r2SCAN gives the (0001) surface plane of rhombohedral Ir3Al4 intermetallic (R-3m, rhombohedral) (13.5 Å slab) a surface formation energy of 1.7 J m-2. MACE-MPA-0 (machine-learned potential) gives the (010) surface plane of orthorhombic strontium copper oxide Sr3Cu2O5 (Immm, orthorhombic) (7.8 Å slab) a surface formation energy of 0.9 J m-2. r2SCAN gives the (010) surface plane of orthorhombic CrCo5 intermetallic (Amm2, orthorhombic) (7.4 Å slab) (remark: doubtful: it includes the strain energy of another functional's geometry) a surface formation energy of 2.5 J m-2. r²SCAN+D3(BJ) gives the (001) surface plane of monoclinic La5Ga2 intermetallic (C2/c, monoclinic) (8.7 Å slab) an E_vac − EF of 2.8 eV.